First-principles data

compound; space group; system; theory; atomic volume [A^3/atom]
Ta-Cr-Fe compound Ta2CrFe; Fm-3m, cubic; (001) in-plane biaxial strain of +1%; HSE06 hybrid DFT; 14.5